oxygen vacancy near the a-La<sub>2</sub>O<sub>3</sub>/a-SiO<sub>2</sub> interface, site in the amorphous SiO<sub>2</sub> film, 1.6 Å off interface 1, CN = 2 (Si)
functional: r2SCAN
remark: one site in one model; shallow levels aren't counted; the defect moves or rebonds away from this site
stable charge state q at E<sub>F</sub> = E<sub>V</sub> (amorphous La<sub>2</sub>O<sub>3</sub>): 2 e
stable charge q with the Fermi energy at the amorphous La<sub>2</sub>O<sub>3</sub> conduction-band edge: 0.00 e